Compound  Method  Result
I-42m Ag2BaGeS4(110) on R-3m NaRhO2(10-14)  r2SCAN+rVV10 with HSE06 band edges  barrier height for holes going from Ag₂BaGeS₄ to NaRhO₂ 0.314 eV; barrier height for electrons going from NaRhO₂ to Ag₂BaGeS₄ -1.31 eV
GeTe(11-20) (R3m)/Ba₄Ta₂O₉(0001) (P6₃/m)  r2SCAN+rVV10 with HSE06 band edges  barrier height for holes going from GeTe to Ba₄Ta₂O₉ 0.314 eV; barrier height for electrons going from Ba₄Ta₂O₉ to GeTe -4.58 eV
Pn-3m SiC2N4(110) on F-43m GaN(110)  r2SCAN+rVV10 with HSE06 band edges  barrier height for holes going from SiC₂N₄ to GaN -1.57 eV; barrier height for electrons going from GaN to SiC₂N₄ 0.988 eV
Rb₂Se(111) (Fm-3m)/Si(110) (Fd-3m), lattice match 3  r2SCAN+rVV10 with HSE06 band edges  barrier height for holes going from Rb₂Se to Si 0.154 eV; barrier height for electrons going from Si to Rb₂Se 1.67 eV
Cs₂S₃(110) (Cmc2₁)/GaAs(111)B (F-43m), lattice match 2  r2SCAN+rVV10 with HSE06 band edges  barrier height for holes going from Cs₂S₃ to GaAs -0.991 eV; barrier height for electrons going from GaAs to Cs₂S₃ 0.120 eV
P4/nmm SrHBr(001) on Fm-3m SrS(100), fit 2  r2SCAN+rVV10 with HSE06 band edges  barrier height for holes going from SrHBr to SrS -1.91 eV; barrier height for electrons going from SrS to SrHBr -0.552 eV
GeTe(11-20) (R3m)/Sr₃Sn₂O₇(100) (Cmcm)  r2SCAN+rVV10 with HSE06 band edges  barrier height for holes going from GeTe to Sr₃Sn₂O₇ 3.11 eV; barrier height for electrons going from Sr₃Sn₂O₇ to GeTe -0.314 eV
SiO₂(100) (P4₁2₁2)/Ba₃As₁₄(010) (P2₁/c)  r2SCAN+rVV10 with HSE06 band edges  barrier height for holes going from SiO₂ to Ba₃As₁₄ -3.58 eV; barrier height for electrons going from Ba₃As₁₄ to SiO₂ 2.21 eV
BiI₃(0001) (R-3)/MoTe₂(0001) (P6₃/mmc)  r2SCAN+rVV10 with HSE06 band edges  barrier height for holes going from BiI₃ to MoTe₂ -1.52 eV; barrier height for electrons going from MoTe₂ to BiI₃ -0.728 eV
SiS₂(010) (Ibam)/InN(10-10) (P6₃mc)  r2SCAN+rVV10 with HSE06 band edges  barrier height for holes going from SiS₂ to InN -1.75 eV; barrier height for electrons going from InN to SiS₂ 1.44 eV
MnO₂(100) (P4₂/mnm)/InP(110) (F-43m)  r2SCAN+rVV10 with HSE06 band edges  barrier height for holes going from MnO₂ to InP -1.19 eV; barrier height for electrons going from InP to MnO₂ -0.794 eV
Te(10-10) (P3₁21)/SrNiF₆(11-20) (R-3m)  r2SCAN+rVV10 with HSE06 band edges  barrier height for holes going from Te to SrNiF₆ 3.44 eV; barrier height for electrons going from SrNiF₆ to Te 0.0124 eV
NaF(100) (Fm-3m)/AlN(10-10) (P6₃mc)  r2SCAN+rVV10 with HSE06 band edges  barrier height for holes going from NaF to AlN -4.68 eV; barrier height for electrons going from AlN to NaF -1.49 eV
ZnSe(110) (F-43m)/InGaP₂(100) (P-4m2) [zincblende (110)]  r2SCAN+rVV10 with HSE06 band edges  barrier height for holes going from ZnSe to InGaP₂ -0.564 eV; barrier height for electrons going from InGaP₂ to ZnSe -0.00331 eV
RaF₂(111) (Fm-3m)/SnSb₂Te₄(0001) (R-3m)  r2SCAN+rVV10 with HSE06 band edges  barrier height for holes going from RaF₂ to SnSb₂Te₄ -4.14 eV; barrier height for electrons going from SnSb₂Te₄ to RaF₂ 3.45 eV
Ge(110) (Fd-3m)/SrZrN₂(10-14) (R-3m)  r2SCAN+rVV10 with HSE06 band edges  barrier height for holes going from Ge to SrZrN₂ 1.27 eV; barrier height for electrons going from SrZrN₂ to Ge 0.792 eV